| Compound | Functional | Triplet level above the ground state [eV] |
|---|---|---|
| h-BN at a strain of (+1.7%, +1.7%) with C substituting for B at (0,0) and (1,1) and for N at (-1,-1), (0,0) and (1,1) and with O substituting for N at (-1,0) | ΔSCF with r2SCAN | 2.48 |